* gaseous TiCl4(OMe2), name: tetrachloro(dimethyl ether)titanium: binary-encounter-Bethe (BEB) theory on Hartree-Fock orbitals with an ωB97M-V threshold (remark: not checked against measurements; Hartree-Fock's electronic state may differ from DFT's) total electron-impact ionization cross section at 12 eV 0.306 Å², total electron-impact ionization cross section at 15 eV 2.09 Å², total electron-impact ionization cross section at 20 eV 7.11 Å², total electron-impact ionization cross section at 30 eV 14.2 Å², total electron-impact ionization cross section at 50 eV 20.3 Å², total electron-impact ionization cross section at 70 eV 21.7 Å²
* gaseous CoOCl2, name: dichlorooxocobalt: binary-encounter-Bethe (BEB) theory on Hartree-Fock orbitals with an ωB97M-V threshold (remark: not checked against measurements; Hartree-Fock's electronic state may differ from DFT's) total electron-impact ionization cross section at 12 eV 0.0342 Å², total electron-impact ionization cross section at 15 eV 0.747 Å², total electron-impact ionization cross section at 20 eV 2.86 Å², total electron-impact ionization cross section at 30 eV 5.86 Å², total electron-impact ionization cross section at 50 eV 8.59 Å², total electron-impact ionization cross section at 70 eV 9.33 Å²
* gaseous IrO4, name: iridium tetroxide: binary-encounter-Bethe (BEB) theory on Hartree-Fock orbitals with an ωB97M-V threshold (remark: not checked against measurements; its ionization threshold is unsure; Hartree-Fock's electronic state may differ from DFT's) total electron-impact ionization cross section at 12 eV 0.0432 Å², total electron-impact ionization cross section at 15 eV 0.386 Å², total electron-impact ionization cross section at 20 eV 1.48 Å², total electron-impact ionization cross section at 30 eV 4.14 Å², total electron-impact ionization cross section at 50 eV 7.00 Å², total electron-impact ionization cross section at 70 eV 8.12 Å²
* gaseous MgMeCl, name: chloro(methyl)magnesium: binary-encounter-Bethe (BEB) theory on Hartree-Fock orbitals with an ωB97M-V threshold (remark: not checked against measurements) total electron-impact ionization cross section at 12 eV 0.355 Å², total electron-impact ionization cross section at 15 eV 1.70 Å², total electron-impact ionization cross section at 20 eV 4.12 Å², total electron-impact ionization cross section at 30 eV 6.97 Å², total electron-impact ionization cross section at 50 eV 8.95 Å², total electron-impact ionization cross section at 70 eV 9.13 Å²